Calculated properties

F-covered monoclinic ZrO2(-111), 18.0 F atoms/nm², reaction ZrI4* → Zr vacancy + ZrI4(g) at a top Zr atom (originally bonded to 6 F; already out on the surface, 6.4 Å from its lattice site), restructured surface, 1.33 nm² supercell | ωB97M-V//r²SCAN+rVV10 (remark: not checked against measurements; a state may be metastable; includes a rearrangement of the surface; the surface has many rebuilt forms, and lower ones may exist; the surface is metastable, as it has a lower form) | desorption energy of the etch product: 2.27 eV
surface-chlorinated monoclinic HfO2(-111) (Cl coverage: 9.2 atoms/nm²), reaction Hf(NH2)* + 3 Cl* → Hf vacancy + HfCl3(NH2)(g) at a top Hf atom (originally bonded to 4 O and 3 Cl), 1.31 nm² slab cell | RPBE//r²SCAN+rVV10 (remark: not checked against measurements; a state may be metastable; includes the strain of a crowded layer; may include a rearrangement of the surface) | desorption energy of the etch product: 0.00 eV
HfOF2 in amorphous form, reaction Hf(HCOO)* + 3 F* → Hf vacancy + HfF3(HCOO)(g) at a top Hf atom (originally bonded to 6 F), 1.39 nm² slab cell | rev-vdW-DF2//r²SCAN+rVV10 (remark: not checked against measurements; one site of one small amorphous model) | desorption energy of the etch product: 2.70 eV
(100) surface of β-ZrF4 with one ZrF4 unit added, reaction ZrH2* + 2 F* → ZrH2F2(g) at the added Zr atom (originally bonded to 6 F), 1.54 nm² slab cell | HSE06-D3(BJ)//r²SCAN+rVV10 (remark: not checked against measurements) | desorption energy of the etch product: 2.15 eV
α-AlF3(01-12) at its sixfold-coordinated site, reaction Al(acac)3* → Al vacancy + Al(acac)3(g) at a top Al atom (originally bonded to 6 F), 1.92 nm² slab cell | ωB97M-V//r²SCAN+rVV10 (remark: not checked against measurements; a state may be metastable; crowded by its periodic images) | desorption energy of the etch product: 4.98 eV